{"formula": "orthorhombic Ni₅Fe₂Si", "sg": "Pbam, #55", "xc": "r2SCAN", "calculated band-gap energy [eV]": 0.00}
{"formula": "rhombohedral Mn₇Ta₆", "sg": "R3̄m, #166", "xc": "r2SCAN", "maximum ρλ over the transport axes [×10⁻¹⁶ Ω m²]": 29.9}
{"formula": "tetragonal SnInAu₄Sb₂", "sg": "I4/mmm, #139", "xc": "r2SCAN", "Sn 5s PDOS per atom integrated over occupied states": 1.7, "mean energy of the filled tin 5s states measured from the Fermi level [eV]": -7.04, "Sn 5p PDOS per atom integrated over occupied states": 2.5, "mean energy of the filled tin 5p states measured from the Fermi level [eV]": -3.45, "Sb 5s PDOS per atom integrated over occupied states": 1.8, "mean energy of the filled antimony 5s states measured from the Fermi level [eV]": -9.24}
{"formula": "Na3MnRh3O8", "sg": "R-3m", "xc": "r²SCAN+U shifted to the HSE06 gap", "long-wavelength refractive index": 2.32, "ε_∞": 5.36, "real part of the complex refractive index at 589 nm": 2.49, "optical birefringence (λ → ∞)": 0.407, "birefringence at 589 nm": 0.525, "threshold energy for direct absorption of 1 per micrometer [eV]": 2.52}
{"formula": "rhombohedral Al₃VSc₂", "sg": "R3̄m, #166", "xc": "r2SCAN", "reflectivity at 450 nm [%]": 52, "reflectivity at 550 nm [%]": 56, "reflectivity at 633 nm [%]": 54, "reflectivity at 650 nm [%]": 53}
{"formula": "Ruddlesden-Popper Zr₃Ba₄S₁₀", "sg": "I4/mmm, #139", "xc": "r²SCAN+rVV10", "Ba 5p PDOS per atom integrated over occupied states": 6.0, "centre of gravity of the occupied Ba 5p states with respect to the top of the valence band [eV]": -12.62, "Zr 4d PDOS per atom integrated over occupied states": 2.7, "S 3p PDOS per atom integrated over occupied states": 5.0, "centre of gravity of the occupied S 3p states with respect to the top of the valence band [eV]": -2.17}
{"formula": "tetragonal Al₂RhRu", "sg": "P4/mmm, #123", "xc": "r2SCAN", "imaginary part of the dielectric constant due to interband transitions at 3 eV": 11, "imaginary part of the dielectric constant due to interband transitions at 5 eV": 5.3}
{"formula": "tetragonal MnZn₂AgS₄", "sg": "I4̄2m, #121", "xc": "r2SCAN", "reflectivity at 450 nm [%]": 20, "reflectivity at 550 nm [%]": 13, "reflectivity at 633 nm [%]": 10, "reflectivity at 650 nm [%]": 9}
{"formula": "hexagonal Au₂La", "sg": "P6/mmm, #191", "xc": "r2SCAN", "volume per atom [A^3/atom]": 24.3}
{"formula": "rhombohedral Rh₃RbCs₂F₁₂", "sg": "R3̄m, #166", "xc": "r2SCAN", "shortest Rh–F bond length [Å]": 1.96, "shortest Rb–F bond length [Å]": 2.77, "shortest Cs–F bond length [Å]": 2.91}
{"formula": "tetragonal Rh₂Ru", "sg": "I4/mmm, #139", "xc": "r2SCAN", "volume per atom [A^3/atom]": 13.7}
{"formula": "triclinic C₁₀H₁₂CdN₄O₄", "sg": "P1̄, #2", "xc": "r²SCAN+rVV10 shifted to the HSE06 gap", "threshold energy for direct absorption of 1 per micrometer [eV]": 5.00, "calculated absorption onset relative to the band gap [eV]": 0.06, "threshold energy for direct absorption of 10 per micrometer [eV]": 5.52, "absorption coefficient at 589 nm from direct transitions [per μm]": 0.00, "limiting efficiency of a 0.5-micrometre-thick solar cell based on the direct absorption spectrum [%]": 0.0}
{"formula": "trigonal ordered Ba₁.₅Ca₀.₅SiO₄", "sg": "P3̄m1, #164", "xc": "r2SCAN", "Pugh's ratio B/G": 1.74, "longitudinal speed of sound [km s⁻¹]": 5.70, "shear-wave speed c_s [km s⁻¹]": 3.25, "v_m [km s⁻¹]": 3.62, "T_D [K]": 434, "minimum lattice thermal conductivity κ_min [W m⁻¹ K⁻¹]": 1.1}
{"formula": "rhombohedral GaRhZr₆", "sg": "R3̄, #148", "xc": "r2SCAN", "plasma energy ħω_p [eV]": 3.04, "RMS Fermi velocity [×10⁵ m/s]": 2.59, "ρ_0λ product [×10⁻¹⁶ Ω m²]": 14.8, "minimum plasma frequency [eV]": 2.97, "largest principal plasma frequency [eV]": 3.08, "ρ × λ (best axis) [×10⁻¹⁶ Ω m²]": 14.7}
{"formula": "Y4C2SbS", "sg": "P-6m2", "xc": "r2SCAN", "ħω_p (intraband, unscreened) [eV]": 3.12, "lowest bare plasma energy over all polarisations [eV]": 0.63, "lowest plasmon frequency [eV]": 16.11, "solar-weighted absorptance of an optically thick sample [%]": 58, "visible transmittance T_vis at a film thickness of 10 nm [%]": 43, "hyperbolic window width [eV]": 0.26}
{"formula": "tetragonal In₆CdRb", "sg": "P4/mmm, #123", "xc": "r2SCAN", "average Bader volume per Rb atom [Å3]": 28.2, "average Bader volume per Cd atom [Å3]": 24.6, "average Bader volume per In atom [Å3]": 31.0}
{"formula": "trigonal MoOF", "sg": "P3m1, #156", "xc": "r²SCAN+U+rVV10", "bulk modulus K [GPa]": 72}
{"formula": "orthorhombic Ag₇SeF₅", "sg": "Cmcm, #63", "xc": "HSE06", "calculated band-gap energy [eV]": 0.00}
{"formula": "monoclinic VCsF₄", "sg": "P2/c, #13", "xc": "r²SCAN+U shifted to the HSE06 gap", "threshold energy for direct absorption of 1 per micrometer [eV]": 4.85, "calculated absorption onset relative to the band gap [eV]": 1.22, "threshold energy for direct absorption of 10 per micrometer [eV]": 4.88, "absorption coefficient at 589 nm from direct transitions [per μm]": 0.00, "limiting efficiency of a 0.5-micrometre-thick solar cell based on the direct absorption spectrum [%]": 0.1}
{"formula": "La6FeNi2", "sg": "P21/c", "xc": "r2SCAN", "Ni 3d PDOS per atom integrated over occupied states": 8.9, "mean energy of the filled nickel 3d states measured from the Fermi level [eV]": -1.91}
{"formula": "monoclinic Al₉Rh₃Mg₂", "sg": "C2/c, #15", "xc": "r2SCAN", "electronic DOS at the Fermi energy [per eV per atom]": 0.32}
{"formula": "monoclinic AlIn₂Ag₈", "sg": "C2/m, #12", "xc": "r2SCAN", "ħω_p (intraband, unscreened) [eV]": 6.48, "lowest bare plasma energy over all polarisations [eV]": 5.76, "quasi-static Q_LSPR (−ε_1/ε_2) at 633 nm": 0.88, "solar-weighted absorptance of an optically thick sample [%]": 25, "visible transmittance T_vis at a film thickness of 10 nm [%]": 31, "hyperbolic window width [eV]": 0.00}
{"formula": "hexagonal AuCa₆Sb₂", "sg": "P6̄2m, #189", "xc": "r²SCAN+rVV10", "shortest Ca–Au bond length [Å]": 3.06, "shortest Ca–Sb bond length [Å]": 3.17}
{"formula": "RbAgCoCl4", "sg": "P21/m", "xc": "r²SCAN+U+rVV10", "energy offset ΔE to the next same-spin valence band [eV]": 0.01}